{"compound": "Al₂CaSi₂", "space_group": "P3̄m1", "system": "(112̄0) surface plane, 8.3 Å film", "method": "PBE+D4", "remark": "doubtful: it includes the strain energy of another functional's geometry", "E_surf [J/m^2]": 1.06}
{"compound": "CGe₅Si₃Sn₃", "space_group": "P3m1", "system": "P replacing Ge (P_Ge) (site 3 of 5), 1 in 15", "method": "PBE", "electronic DOS in a window of about ±0.4 eV centered on the Fermi energy [states/eV per atom]": 0.183}
{"compound": "Hg₃SSe₂TeZn", "space_group": "Pm", "method": "PBEsol", "calculated density [g cm⁻³]": 7.373, "average nearest-neighbour interatomic distance [angstrom]": 2.548, "a-axis lattice constant [angstrom]": 7.400, "length of lattice vector b [angstrom]": 4.275, "unit-cell parameter c [angstrom]": 7.445, "cell angle beta (conventional cell) [deg]": 109.7}
{"compound": "Mg₂O₈SiSnZn₂", "space_group": "Imm2", "method": "PBEsol", "formation energy from the elements [eV/atom]": -2.13}